ordered Mg0.75Zn0.25Se [R-3m] by DFT-PBEsol (remark: without LO-TO splitting) => ω_max(Γ) 327 1/cm
KBrF2 [P6_3/mmc] by DFT-r2SCAN => average volume per atom 24 A^3/atom
Zn3Ga2Se6 [R3], +2% uniaxial strain along [0001], other dimensions held by DFT-PBEsol => E(ε) − E(0) 2.956 meV atom⁻¹, axial stress under uniaxial loading (tensile positive) 1.990 GPa
CdAlGaSe3Te [P1] by DFT-r2SCAN => average volume per atom 28 A^3/atom
ordered BeCd0.5Zn0.5SeS [C2] by DFT-PBEsol => average volume per atom 19 A^3/atom
Cs2CuCl [Cmcm] by DFT-PBEsol (remark: without LO-TO splitting) => ω_max(Γ) 222 1/cm
V2Ru [P-3m1] by DFT-r2SCAN => theoretical density 8.515 g/cc, ⟨dNN⟩ 2.556 Å, cell parameter a 4.209 Å, c lattice constant 5.159 Å, mean V-site bond distance (CN = 8) 2.576 Å
ZrPd2Au [I4/mmm] by MACE-MPA-0 (machine-learned potential) => E_form -0.7 eV/atom